## GaInB<sub>2</sub>As<sub>4</sub> (space group P1, No. 1), (010) slab, 5.5 Å film
BEEF-vdW results
electron affinity (EA): 5.24 eV

## Zn<sub>2</sub>MgS<sub>2</sub>Te (space group Imm2, No. 44), (100) slab, 10.0 Å film
DFT-r2SCAN results
electron affinity (EA): 3.27 eV